First-principles data

Crystal	Case	Method	Remark	Result
amorphous HfO₂ with 6.7 OH/nm²	reaction HfCl4 → HfCl3* + Cl* at a full inhibitor layer of iodoethane (bound by EtI → C2H5* + I*; 1.7 per nm²), less one molecule per cell,, surface cell area 1.19 nm², p = 10 Pa	transition-state theory on optB88-vdW//r2SCAN+rVV10	not checked against measurements; one patch of a glass that a learned potential made; with estimated vibrations	log10 k_fwd (k_fwd in s⁻¹, adsorbed reactant) at 250 °C 0.1
bare Cu(111)	reaction Co(CO)3(NO) → Co(CO)3* + NO*, 0.88 nm² cell, gas at 10 Pa	transition-state theory on rev-vdW-DF2//r2SCAN+rVV10	this method missed its lab check on sticking probabilities; a structure isn't fully relaxed; with estimated vibrations	log10 k_fwd (k_fwd in s⁻¹, adsorbed reactant) at 250 °C 10.8
clean Mo(110)	reaction MoO2Cl2 → MoO2Cl* + Cl* at a full inhibitor layer of 1-hexyne (bound by BuCCH → C6H9* + ½ H2; 5.9 per nm²), less one molecule per cell,, surface cell area 1.54 nm², p = 10 Pa	transition-state theory on rev-vdW-DF2//r2SCAN+rVV10	not checked against measurements; from a constrained structure, not a true saddle; the rate leaves out the wait in a deeper state, so may be far too fast; the top may be a constrained point on the way into the layer; with estimated vibrations	log10 k_fwd (k_fwd in s⁻¹, adsorbed reactant) at 400 °C 7.3
bare TiN(100)	reaction MoO2Cl2 → MoO2Cl* + Cl* at a full inhibitor layer of hexanethiol (bound by HexSH → C6H13S* + ½ H2; 5.6 per nm²), 1.78 nm² cell, gas at 10 Pa	transition-state theory on rev-vdW-DF2//r2SCAN+rVV10	not checked against measurements; from a constrained structure, not a true saddle; its electronic state is in doubt; the inhibitors move aside, over an unknown barrier; the top may be a constrained point on the way into the layer; with estimated vibrations	log10 k_fwd (k_fwd in s⁻¹, adsorbed reactant) at 400 °C -4.7
amorphous TiO₂ with 4.1 OH/nm²	reaction [C5H7O2]* + HfCl4 → Cl* + [C5H7O2]HfCl3* at a full inhibitor layer of acetylacetone (enol) (bound by Hacac + OH* → C5H7O2* + H2O; 2.0 per nm²), less one molecule per cell,, surface cell area 1.46 nm², p = 10 Pa	transition-state theory on rev-vdW-DF2//r2SCAN+rVV10	not checked against measurements; from a constrained structure, not a true saddle; one patch of a glass that a learned potential made; with estimated vibrations	log10 k_fwd (k_fwd in s⁻¹, adsorbed reactant) at 250 °C 7.4
amorphous Si₃N₄ with 4.3×10¹⁴ cm⁻² NH₂ and 4.3×10¹⁴ cm⁻² NH	reaction [C2H3O2]* + TiCl4 → Cl* + [C2H3O2]TiCl3 at a full inhibitor layer of acetic acid (bound by AcOH + NH2* → C2H3O2* + NH3; 4.3 per nm²), surface cell area 1.16 nm², p = 10 Pa	transition-state theory on rev-vdW-DF2//r2SCAN+rVV10	not checked against measurements; its edge-sharing tetrahedra may be unusually reactive; one patch of a glass that a learned potential made; the slab has a lower form; with estimated vibrations	log10 k_fwd (k_fwd in s⁻¹, adsorbed reactant) at 250 °C -1.5
amorphous Al₂O₃ with 7.2 OH/nm²	reaction Mo(CO)6 → Mo(CO)5* + CO at a full inhibitor layer of butylphosphonic acid (bound by BuPO3H2 + OH* → PC4H10O3* + H2O; 5.4 per nm²), surface cell area 1.11 nm², p = 10 Pa	transition-state theory on optB88-vdW//r2SCAN+rVV10	not checked against measurements; a structure isn't fully relaxed; from a constrained structure, not a true saddle; one patch of a glass that a learned potential made; the reference layer relaxed to a lower form; the slab has a lower form; with estimated vibrations	log10 k_fwd (k_fwd in s⁻¹, adsorbed reactant) at 250 °C -108.5
amorphous SiO₂ with 4.1 OH/nm²	reaction O-H* + Hf(MeCp)2Me(OMe) → O-Hf(MeCp)2Me* + MeOH (Hf(MeCp)2Me(OMe) = methoxo(methyl)bis(methylcyclopentadienyl)hafnium) at a full inhibitor layer of bis(dimethylamino)dimethylsilane (bound by SiMe2(NMe2)2 + H* → SiC4H12N* + C2H7N; 2.1 per nm²), surface cell area 1.45 nm², p = 10 Pa	transition-state theory on optB88-vdW//r2SCAN+rVV10	not checked against measurements; one patch of a glass that a learned potential made; the slab has a lower form; with estimated vibrations	log10 k_fwd (k_fwd in s⁻¹, adsorbed reactant) at 250 °C -6.6
Si0.5Ge0.5(100)-(2×1), with one Cl on each dimer atom	reaction AsH3 → AsH2* + H*, 1.22 nm² cell, gas at 10 Pa	transition-state theory on ωB97M-V//r2SCAN+rVV10	r2SCAN+rVV10 missed its lab check on sticking probabilities; one random arrangement of the alloy; with estimated vibrations	log10 k_fwd (k_fwd in s⁻¹, adsorbed reactant) at 250 °C -6.3
clean Ru(0001)	reaction [C4H9S]* + Ru(EtCp)(NC4H4) → EtCp* + [C4H9S]Ru(NC4H4) (Ru(EtCp)(NC4H4) = (ethylcyclopentadienyl)(pyrrolyl)ruthenium) at a full inhibitor layer of butanethiol (bound by BuSH → C4H9S* + ½ H2; 5.7 per nm²), surface cell area 1.57 nm², p = 10 Pa	transition-state theory on rev-vdW-DF2//r2SCAN+rVV10	not checked against measurements; a structure isn't fully relaxed; an inhibitor lifts off the surface, over an unknown barrier; from a constrained structure, not a true saddle; its electronic state is in doubt; with estimated vibrations	log10 k_fwd (k_fwd in s⁻¹, adsorbed reactant) at 250 °C -45.8
2×1-reconstructed Si(100) with both atoms of each dimer terminated by one H apiece	reaction Si-H* + Hf(NMe2)4 → Si-NMe2* + HfH(NMe2)3 (Hf(NMe2)4 = tetrakis(dimethylamido)hafnium) at a full inhibitor layer of butylphosphonic acid (bound by BuPO3H2 + H* → PC4H10O3* + H2; 5.1 per nm²), surface cell area 1.18 nm², p = 10 Pa	transition-state theory on optB88-vdW//r2SCAN+rVV10	not checked against measurements; a surface atom is drawn up, over an unknown barrier; from a constrained structure, not a true saddle; other bonds change too; with estimated vibrations	log10 k_fwd (k_fwd in s⁻¹, adsorbed reactant) at 250 °C -44.5
NH₂/NH₃-terminated AlN(0001), with NH₂ on 3/4 and NH₃ on 1/4 of the topmost Al atoms	reaction N-H* + MoOCl4 → N-MoCl4(OH)*, surface cell area 1.00 nm², p = 10 Pa	transition-state theory on rev-vdW-DF2//r2SCAN+rVV10	this method missed its lab check on sticking probabilities; an electron probably moves on adsorption; other bonds change too; the adsorbed molecule is an ion; the polar slab has an unscreened field; with estimated vibrations	log10 k_fwd (k_fwd in s⁻¹, adsorbed reactant) at 250 °C 0.7